First-principles data

Compound  Functional  Remark  Log10 of the forward rate constant in s⁻¹ (200 °C, per site at unit coverages)  Log10 of the forward rate constant in s⁻¹ (300 °C, per site at unit coverages)  Log10 of the forward rate constant in s⁻¹ (400 °C, per site at unit coverages)  Log10 of the backward rate constant in s⁻¹ (300 °C, per site at unit coverages)
the reaction MoCl5* + Si* → MoCl4* + SiCl* on Mo(321)  harmonic transition-state theory on r²SCAN+rVV10//rev-vdW-DF2  the same calculation in rev-vdW-DF2 missed its lab check on barriers; the barrier may be far too high, as the path may not begin at the reactant's lowest pose; only an estimate, as no saddle converged  -11.4  -7.1  -4.0  -6.0